| Compound | Symmetry | Case | Method | Remark | Result |
|---|---|---|---|---|---|
| Se6 Sn2 Zr1 | P-3m1, no. 164 | phosphorus on the selenium site (P_{Se}) (site 3 of 3), 1-in-24 replacement | r2SCAN+D3(BJ) | doubtful | net spin magnetic moment per cell 0.996 μB |
| Pb3SnS4 | P21/m | (010) surface, 8.3 Å film | PET-MAD-S 1.6 (machine-learned potential) | - | E_surf 0.2 J m⁻² |
| Mo3 Se6 Ta1 Te2 | P1, no. 1 | neutral native molybdenum interstitial (Mo_{i}), 24 atoms per supercell, pure elements as reference | HSE06 | doubtful: it includes the strain energy of another functional's geometry | defect formation energy 1.3 eV |
| Sc3InC | R-3m | - | HSE06 | doubtful: the average over energy may be far from the value at the Fermi level itself, and can even change the other way | electronic density of states near the Fermi level (within about 0.4 eV) 0.117 states/eV per atom |
| Ta3 W13 | Amm2, no. 38 | niobium on the tantalum site (Nb_{Ta}) (next to 2 Ta and 6 W), 1-in-6 replacement | PBEsol | - | electronic density of states near the Fermi level (within about 0.4 eV) 0.402 states/eV per atom |
| Mg4 S3 Sn1 Te2 | Cm, no. 8 | - | SevenNet-0 (machine-learned potential) | - | atomic volume 23 Å3/atom |
| Ir1 O6 Ru2 | P-3m1, no. 164 | (0001) surface, film thickness 8.2 Å | HSE06 | - | vacuum work function 5.6 eV |
| Cu3 Ni1 Pt2 | I4_1/amd, no. 141 | (001) surface, film thickness 11.0 Å | r2SCAN | - | electronic density of states near the Fermi level (within about 0.2 eV) 0.963 states/eV per atom |
| Au1 La1 O3 | P2_1/m, no. 11 | zinc on the gold site (Zn_{Au}), 1-in-6 replacement | r2SCAN | - | net spin magnetic moment per cell 1 μB; largest local magnetic moment (spin contribution) 0.238 μB |
| CaV2O6 | C2/m | Ta substituting for Ca, 16.7% Ta | DD-r2SCANH | - | calculated E_gap (HOMO-LUMO) 2.840 eV; net spin magnetic moment per cell 3 μB; largest local magnetic moment (spin contribution) 0.780 μB |
| TiAu2Sn | P4/mmm | neutral Sn-on-Au antisite, 32-atom cell | r2SCAN | - | average outward displacement of the defect's nearest neighbors 0.035 Å; maximum atomic displacement in the host lattice 0.150 Å |
| Ca1 Se4 Y2 | Imma, no. 74 | (110) surface, film thickness 11.6 Å | HSEsol+SOC | - | calculated E_gap 2.3 eV |
| 2H-niobium(IV) sulfide | P6_3/mmc, no. 194 | lanthanum on the niobium site (La_{Nb}), 1-in-8 replacement | rVV10 | - | electronic density of states near the Fermi level (within about 0.4 eV) 0.638 states/eV per atom |
| Co4 Fe3 Ni5 | P-4m2, no. 115 | neutral iron-site vacancy (V_{Fe}) (next to 6 Co and 6 Ni), 48 atoms per supercell, pure elements as reference | MACE-MPA-0 (machine-learned potential) | - | defect formation energy 1.9 eV |
| Fe7 Ni1 | P4/mmm, no. 123 | cobalt on the nickel site (Co_{Ni}), 1-in-4 replacement | PBEsol | doubtful | a-axis length 4.872 Å; cell parameter along the c axis 3.452 Å; average distance from the dopant site to its 12 nearest neighbors 2.437 Å; change in average atomic volume -0.284 % |
| CaMg5P4 | P-3m1 | (11-20) surface, 8.4 Å film | r2SCAN+D4 | doubtful: it includes the strain energy of another functional's geometry | E_surf 1.1 J m⁻² |